r2SCAN run on Sc4Sb2PS in Cmmm finished: mean distance from P to its 6 nearest neighbours = 2.752 Å